First-principles data

According to HSE06 (partly with r2SCAN force constants) + T-matrix and Boltzmann transport, an O_N center in AlN (aluminium nitride) (charge state +1, free-carrier scattering neglected, defect concentration 1 × 10²⁰ cm⁻³) (remark: the same calculation in r2SCAN missed its lab check on dopants that give free carriers; the defect's scattering is probably a little low) has a mean phonon-defect scattering rate from the force-constant change alone (2 THz) of 0.024 ns⁻¹, a mean phonon-defect scattering rate from the force-constant change alone (3 THz) of 0.15 ns⁻¹, a mean phonon-defect scattering rate from the force-constant change alone (4 THz) of 0.51 ns⁻¹, a mean phonon-defect scattering rate from the force-constant change alone (6 THz) of 3.5 ns⁻¹, a mean phonon-defect scattering rate from the force-constant change alone (8 THz) of 27 ns⁻¹ and a mean phonon-defect scattering rate from the force-constant change alone (12 THz) of 26 ns⁻¹.
At the HSE06 (partly with r2SCAN force constants) + T-matrix and Boltzmann transport level, a Bi_C center in 4H-carborundum (4H polytype, C(h) site, q = +1, no phonon-carrier scattering, defect concentration 1×10²⁰ cm⁻³) (remark: the same calculation in r2SCAN missed its lab check on dopants that give free carriers; the defect's scattering is probably a little low; from a small supercell, whose images affect the defect strongly) shows a mean phonon-defect scattering rate from the force-constant change alone (2 THz) of 0.11 ns⁻¹, a mean phonon-defect scattering rate from the force-constant change alone (3 THz) of 0.60 ns⁻¹, a mean phonon-defect scattering rate from the force-constant change alone (4 THz) of 2.1 ns⁻¹, a mean phonon-defect scattering rate from the force-constant change alone (6 THz) of 19 ns⁻¹, a mean phonon-defect scattering rate from the force-constant change alone (8 THz) of 190 ns⁻¹ and a mean phonon-defect scattering rate from the force-constant change alone (12 THz) of 99 ns⁻¹.
According to r2SCAN + T-matrix and Boltzmann transport, a Cl_C center in C (carbon) (Fd-3m) (charge state +1, free-carrier scattering neglected, defect concentration 1 × 10²⁰ cm⁻³) (remark: this method missed its lab check on dopants that give free carriers) has a mean phonon-defect scattering rate from the force-constant change alone (4 THz) of 1.5 ns⁻¹, a mean phonon-defect scattering rate from the force-constant change alone (6 THz) of 9.8 ns⁻¹, a mean phonon-defect scattering rate from the force-constant change alone (8 THz) of 47 ns⁻¹, a mean phonon-defect scattering rate from the force-constant change alone (12 THz) of 280 ns⁻¹, a mean phonon-defect scattering rate from the force-constant change alone (16 THz) of 170 ns⁻¹ and a mean phonon-defect scattering rate from the force-constant change alone (24 THz) of 110 ns⁻¹.
At the r2SCAN + T-matrix and Boltzmann transport level, Mo on Al's site in alpha-Al2O3 (R-3c) (charge +3, no free-carrier scattering, 1e20 defects/cm³) (remark: this method missed its lab check on dopants that give free carriers; the defect's scattering is probably a little low) shows a mean phonon-defect scattering rate from the force-constant change alone (2 THz) of 1.5 ns⁻¹, a mean phonon-defect scattering rate from the force-constant change alone (3 THz) of 8.9 ns⁻¹, a mean phonon-defect scattering rate from the force-constant change alone (4 THz) of 38 ns⁻¹, a mean phonon-defect scattering rate from the force-constant change alone (6 THz) of 240 ns⁻¹, a mean phonon-defect scattering rate from the force-constant change alone (8 THz) of 220 ns⁻¹ and a mean phonon-defect scattering rate from the force-constant change alone (12 THz) of 190 ns⁻¹.
At the HSE06 (partly with r2SCAN force constants) + T-matrix and Boltzmann transport level, a C_Hf center in monoclinic hafnium(IV) oxide (P21/c) (charge state -4, off-site C (interstitial–vacancy-like), free-carrier scattering neglected, defect concentration 1×10²⁰ cm⁻³) (remark: the same calculation in r2SCAN missed its lab check on dopants that give free carriers; the defect's scattering is probably a little low; the host's anharmonic force constants fit less well than usual) shows a mean phonon-defect scattering rate from the force-constant change alone (1.5 THz) of 48 ns⁻¹, a mean phonon-defect scattering rate from the force-constant change alone (2 THz) of 170 ns⁻¹, a mean phonon-defect scattering rate from the force-constant change alone (3 THz) of 150 ns⁻¹, a mean phonon-defect scattering rate from the force-constant change alone (4 THz) of 150 ns⁻¹, a mean phonon-defect scattering rate from the force-constant change alone (6 THz) of 160 ns⁻¹ and a mean phonon-defect scattering rate from the force-constant change alone (8 THz) of 180 ns⁻¹.
According to r2SCAN + T-matrix and Boltzmann transport, a K_Mg center in MgO (magnesium monoxide) (charge state -1, free-carrier scattering neglected, defect concentration 1 × 10²⁰ cm⁻³) (remark: this method missed its lab check on dopants that give free carriers; the defect's scattering is probably a little low) has a mean phonon-defect scattering rate from the force-constant change alone (2 THz) of 0.27 ns⁻¹, a mean phonon-defect scattering rate from the force-constant change alone (3 THz) of 1.4 ns⁻¹, a mean phonon-defect scattering rate from the force-constant change alone (4 THz) of 4.5 ns⁻¹, a mean phonon-defect scattering rate from the force-constant change alone (6 THz) of 31 ns⁻¹, a mean phonon-defect scattering rate from the force-constant change alone (8 THz) of 120 ns⁻¹ and a mean phonon-defect scattering rate from the force-constant change alone (12 THz) of 170 ns⁻¹.
According to PBEsol (partly with r2SCAN force constants) + T-matrix and Boltzmann transport, a C_Be center in wurtzite beryllium monoxide (P63mc) (charge state +2, free-carrier scattering neglected, defect concentration 1 × 10²⁰ cm⁻³) (remark: the same calculation in r2SCAN missed its lab check on dopants that give free carriers; the defect's scattering is probably a little low) has a mean phonon-defect scattering rate from the force-constant change alone (3 THz) of 0.20 ns⁻¹, a mean phonon-defect scattering rate from the force-constant change alone (4 THz) of 0.74 ns⁻¹, a mean phonon-defect scattering rate from the force-constant change alone (6 THz) of 6.0 ns⁻¹, a mean phonon-defect scattering rate from the force-constant change alone (8 THz) of 34 ns⁻¹, a mean phonon-defect scattering rate from the force-constant change alone (12 THz) of 150 ns⁻¹ and a mean phonon-defect scattering rate from the force-constant change alone (16 THz) of 220 ns⁻¹.
According to PBEsol (partly with r2SCAN force constants) + T-matrix and Boltzmann transport, N on O's site in α-Ga2O3 (R-3c) (charge -1, no free-carrier scattering, 1e20 defects/cm³) (remark: the same calculation in r2SCAN missed its lab check on dopants that give free carriers; the defect's scattering is probably a little low) has a mean phonon-defect scattering rate from the force-constant change alone (1.5 THz) of 0.11 ns⁻¹, a mean phonon-defect scattering rate from the force-constant change alone (2 THz) of 0.48 ns⁻¹, a mean phonon-defect scattering rate from the force-constant change alone (3 THz) of 6.5 ns⁻¹, a mean phonon-defect scattering rate from the force-constant change alone (4 THz) of 29 ns⁻¹, a mean phonon-defect scattering rate from the force-constant change alone (6 THz) of 18 ns⁻¹ and a mean phonon-defect scattering rate from the force-constant change alone (8 THz) of 56 ns⁻¹.
According to PBEsol (partly with r2SCAN force constants) + T-matrix and Boltzmann transport, a Cl_As center in GaAs (gallium monoarsenide) (charge state 0, optimized geometry with off-center Cl, 1E20 defects/cc) (remark: the same calculation in r2SCAN missed its lab check; rough, as an atom is too loosely held to be harmonic) has a mean phonon-defect scattering rate from the force-constant change alone (0.5 THz) of 0.95 ns⁻¹, a mean phonon-defect scattering rate from the force-constant change alone (1 THz) of 120 ns⁻¹, a mean phonon-defect scattering rate from the force-constant change alone (1.5 THz) of 140 ns⁻¹, a mean phonon-defect scattering rate from the force-constant change alone (2 THz) of 76 ns⁻¹, a mean phonon-defect scattering rate from the force-constant change alone (3 THz) of 69 ns⁻¹ and a mean phonon-defect scattering rate from the force-constant change alone (4 THz) of 230 ns⁻¹.
At the r2SCAN + T-matrix and Boltzmann transport level, interstitial Cu in zinc-blende BP (F-43m) (charge +1, no free-carrier scattering, 1e20 defects/cm³) (remark: this method missed its lab check on dopants that give free carriers) shows a mean phonon-defect scattering rate from the force-constant change alone (1.5 THz) of 0.038 ns⁻¹, a mean phonon-defect scattering rate from the force-constant change alone (2 THz) of 0.12 ns⁻¹, a mean phonon-defect scattering rate from the force-constant change alone (3 THz) of 0.70 ns⁻¹, a mean phonon-defect scattering rate from the force-constant change alone (4 THz) of 2.6 ns⁻¹, a mean phonon-defect scattering rate from the force-constant change alone (6 THz) of 22 ns⁻¹ and a mean phonon-defect scattering rate from the force-constant change alone (8 THz) of 48 ns⁻¹.
At the PBEsol (partly with r2SCAN force constants) + T-matrix and Boltzmann transport level, a Si_Ga center in ZnInGaO4 (IGZO) (R3m) (ordered structure, +1 charge state, defect concentration 1×10²⁰ cm⁻³, electron-phonon scattering neglected) (remark: the same calculation in r2SCAN missed its lab check on dopants that give free carriers; the defect's scattering is probably a little low; the real, disordered material conducts heat much less well) shows a mean phonon-defect scattering rate from the force-constant change alone (0.5 THz) of 0.0030 ns⁻¹, a mean phonon-defect scattering rate from the force-constant change alone (1 THz) of 0.045 ns⁻¹, a mean phonon-defect scattering rate from the force-constant change alone (1.5 THz) of 0.23 ns⁻¹, a mean phonon-defect scattering rate from the force-constant change alone (2 THz) of 1.1 ns⁻¹, a mean phonon-defect scattering rate from the force-constant change alone (3 THz) of 17 ns⁻¹ and a mean phonon-defect scattering rate from the force-constant change alone (4 THz) of 13 ns⁻¹.
According to HSE06 (partly with r2SCAN force constants) + T-matrix and Boltzmann transport, interstitial Ni in cubic BAs (F-43m) (neutral, 1e20 defects/cm³) (remark: the same calculation in r2SCAN missed its lab check) has a mean phonon-defect scattering rate from the force-constant change alone (1.5 THz) of 0.31 ns⁻¹, a mean phonon-defect scattering rate from the force-constant change alone (2 THz) of 1.1 ns⁻¹, a mean phonon-defect scattering rate from the force-constant change alone (3 THz) of 9.9 ns⁻¹, a mean phonon-defect scattering rate from the force-constant change alone (4 THz) of 69 ns⁻¹, a mean phonon-defect scattering rate from the force-constant change alone (6 THz) of 38 ns⁻¹ and a mean phonon-defect scattering rate from the force-constant change alone (8 THz) of 59 ns⁻¹.
At the HSE06 (partly with r2SCAN force constants) + T-matrix and Boltzmann transport level, As on N's site in BN (F-43m) (neutral, 1e20 defects/cm³) (remark: the same calculation in r2SCAN missed its lab check) shows a mean phonon-defect scattering rate from the force-constant change alone (3 THz) of 0.024 ns⁻¹, a mean phonon-defect scattering rate from the force-constant change alone (4 THz) of 0.078 ns⁻¹, a mean phonon-defect scattering rate from the force-constant change alone (6 THz) of 0.45 ns⁻¹, a mean phonon-defect scattering rate from the force-constant change alone (8 THz) of 1.7 ns⁻¹, a mean phonon-defect scattering rate from the force-constant change alone (12 THz) of 12 ns⁻¹ and a mean phonon-defect scattering rate from the force-constant change alone (16 THz) of 66 ns⁻¹.
At the HSE06 (partly with r2SCAN force constants) + T-matrix and Boltzmann transport level, a C_P center in InP (indium monophosphide) (charge state -1, free-carrier scattering neglected, defect concentration 1 × 10²⁰ cm⁻³) (remark: the same calculation in r2SCAN missed its lab check on dopants that give free carriers; the defect's scattering is probably a little low) shows a mean phonon-defect scattering rate from the force-constant change alone (0.5 THz) of 0.0035 ns⁻¹, a mean phonon-defect scattering rate from the force-constant change alone (1 THz) of 0.14 ns⁻¹, a mean phonon-defect scattering rate from the force-constant change alone (1.5 THz) of 2.9 ns⁻¹, a mean phonon-defect scattering rate from the force-constant change alone (2 THz) of 21 ns⁻¹ and a mean phonon-defect scattering rate from the force-constant change alone (3 THz) of 79 ns⁻¹.
According to r2SCAN + T-matrix and Boltzmann transport, Fe on Si's site in beta-Si3N4 (P63/m) (charge -1, 5 unpaired electrons, no free-carrier scattering, 1e20 defects/cm³) (remark: this method missed its lab check on dopants that give free carriers; the defect's scattering is probably a little low; leaves out scattering by the defect's spin or reorientation; this method makes the pure crystal's conductivity far too high) has a mean phonon-defect scattering rate from the force-constant change alone (2 THz) of 0.42 ns⁻¹, a mean phonon-defect scattering rate from the force-constant change alone (3 THz) of 5.2 ns⁻¹, a mean phonon-defect scattering rate from the force-constant change alone (4 THz) of 8.5 ns⁻¹, a mean phonon-defect scattering rate from the force-constant change alone (6 THz) of 70 ns⁻¹, a mean phonon-defect scattering rate from the force-constant change alone (8 THz) of 130 ns⁻¹ and a mean phonon-defect scattering rate from the force-constant change alone (12 THz) of 99 ns⁻¹.
At the r2SCAN + T-matrix and Boltzmann transport level, a Ga_In center in c-diindium trioxide (In(S6) site, charge q = 0, n_def = 1e20 cm⁻³) (remark: this method missed its lab check) shows a mean phonon-defect scattering rate from the force-constant change alone (0.5 THz) of 0.0020 ns⁻¹, a mean phonon-defect scattering rate from the force-constant change alone (1 THz) of 0.033 ns⁻¹, a mean phonon-defect scattering rate from the force-constant change alone (1.5 THz) of 0.19 ns⁻¹, a mean phonon-defect scattering rate from the force-constant change alone (2 THz) of 0.75 ns⁻¹, a mean phonon-defect scattering rate from the force-constant change alone (3 THz) of 8.4 ns⁻¹ and a mean phonon-defect scattering rate from the force-constant change alone (4 THz) of 8.4 ns⁻¹.